| Compound | System | Functional | Remark | ΔE_rxn for the ligand-uptake step [eV] |
|---|---|---|---|---|
| fluorinated monoclinic ZrO2(-111) surface at a F coverage of 18.0 nm⁻² | reaction Zr* + F* + NH3(g) → Zr(NH2)* + HF(g) at a top Zr atom (originally bonded to 6 F; already out on the surface, 6.4 Å from its lattice site), in a rebuilt form of the surface, 1.33 nm² cell | ωB97M-V//r²SCAN+rVV10 | not checked against measurements; includes a rearrangement of the surface; the surface has many rebuilt forms, and lower ones may exist; the surface is metastable, as it has a lower form | 0.76 |